DFT results

Ga1 N1, defect pair of a Ga monovacancy and the F interstitial, charge +1, spin 3/2, about C3v symmetry, nucleus: Ga with 4 N at 1.92 to 1.94 Å, 1.92 Å from the atom with the most spin, mean of 6 alike; HSE06 hybrid DFT (remark: a state with opposed spins is lower; the ground state is unsure; the isotropic part lacks core polarization); principal ⁶⁹Ga hyperfine value (smallest in size) -34.5 MHz; principal ⁶⁹Ga hyperfine value (middle in size) -35.5 MHz; principal ⁶⁹Ga hyperfine value (largest in size) -35.7 MHz